{"formula": "K2ClBr", "sg": "R-3m", "case": "ε_biax = +2.25% in the (0001) plane, all other strains zero", "xc": "HSE06@PBE", "calculated minimum direct band gap [eV]": 5.712}
{"formula": "Hf4NbC5", "sg": "R-3m", "xc": "SevenNet-0 (machine-learned potential)", "remark": "without LO-TO splitting", "ω_max(Γ) [cm-1]": 650}
{"formula": "Mg4CI4", "sg": "I4/mmm", "xc": "DFT-PBEsol", "enthalpy of formation [eV per atom]": -0.41}
{"formula": "RuWO5", "sg": "Amm2", "xc": "DFT-PBEsol", "V/N [Å³ per atom]": 12.8}
{"formula": "Si2C3", "sg": "R-3m", "xc": "DFT-r2SCAN", "remark": "doubtful: it includes the strain energy of another functional's geometry", "enthalpy of formation [eV per atom]": 0.51}
{"formula": "ZrTiI8", "sg": "C2", "case": "under biaxial strain of -1% in the (100) plane", "xc": "r2SCAN+D3(BJ)", "lattice parameter a [Å]": 13.59, "b-axis lattice constant [Å]": 8.193, "lattice constant c [Å]": 6.951, "D_calc [g/cm^3]": 4.955, "average nearest-neighbor distance ⟨d_NN⟩ [Å]": 2.715, "shortest I–X distance (X in the first shell) [Å]": 2.574}
{"formula": "In2PAs", "sg": "R3m", "case": "under biaxial strain of +1.5% in the (0001) plane", "xc": "DFT-PBEsol", "strain perpendicular to the (0001) plane [%]": -0.899}
{"formula": "ScInSnSiO7", "sg": "P1", "xc": "MACE-MPA-0 (machine-learned potential)", "lowest zone-center optical phonon frequency (negative if imaginary) [cm-1]": 81.30}